compound & space group & method & remark & result \\
\hline
CoIrGe2 & Pmn2_1 & r²SCAN & - & largest atomic moment 0.97 μB; magnetisation 0.00 T; size of the spin polarisation at Fermi level 0.00 %; lead of parallel spins over the best other order -17 meV per magnetic atom \\
FePd3Cd & Cmmm & r²SCAN & the magnetic order is undecided & largest atomic moment 3.39 μB; magnetisation 0.59 T; size of the spin polarisation at Fermi level 52 %; lead of parallel spins over the best other order 1 meV per magnetic atom \\
ZrTiFeNiSb2 & P2_1/m & r²SCAN+rVV10 & - & largest atomic moment 2.34 μB; magnetisation 0.00 T; size of the spin polarisation at Fermi level 0.00 %; lead of parallel spins over the best other order -5 meV per magnetic atom \\
NiAl3V4O16 & P-1 & r²SCANh & the magnetic order is undecided & largest atomic moment 0.91 μB; magnetisation 0.00 T; lead of parallel spins over the best other order 0.0 meV per magnetic atom \\
trinickel nitride & Cmmm & r²SCAN & - & largest atomic moment 1.08 μB; magnetisation 0.00 T; size of the spin polarisation at Fermi level 0.00 %; lead of parallel spins over the best other order -17 meV per magnetic atom \\
MgSc8In22TcS48 & P1 & r²SCAN & the magnetic order is undecided & largest atomic moment 1.93 μB; magnetisation 0.02 T; lead of parallel spins over the best other order 0.0 meV per magnetic atom \\
GdAlTiO5 & Pbam & r²SCAN+U & the magnetic order is undecided & largest atomic moment 6.89 μB; magnetisation 0.00 T; lead of parallel spins over the best other order -1 meV per magnetic atom \\
Sc12Co6Ge & Im-3 & r²SCAN & - & largest atomic moment 0.71 μB; magnetisation 0.02 T; size of the spin polarisation at Fermi level 16 %; lead of parallel spins over the best other order 7 meV per magnetic atom \\
TiFeSi2 & Pbam & r²SCAN & - & largest atomic moment 1.67 μB; magnetisation 0.00 T; size of the spin polarisation at Fermi level 0.00 %; lead of parallel spins over the best other order -21 meV per magnetic atom \\
SrLa2Ni2B2ON2 & I4/mmm & r²SCAN+rVV10 & the magnetic order is undecided & largest atomic moment 0.25 μB; magnetisation 0.05 T; size of the spin polarisation at Fermi level 4 %; lead of parallel spins over the best other order 0.0 meV per magnetic atom \\
BaSrNiWO6 & F-43m & HSE06 & - & largest atomic moment 1.74 μB; magnetisation 0.00 T; lead of parallel spins over the best other order -11 meV per magnetic atom \\
K3Gd3O5NH & Cmc2_1 & r²SCAN & the magnetic order is undecided & largest atomic moment 6.87 μB; magnetisation 0.00 T; lead of parallel spins over the best other order -4 meV per magnetic atom \\